DFT results

Ba1 Sb2 (P2₁/m) | r²SCAN+rVV10 | crystallographic density Dx: 5.97 g/cm^3 | energy relative to competing phases: -8 meV/atom | E_coh per atom: 3.51 eV per atom | total DOS at the Fermi energy: 0.08 per eV per atom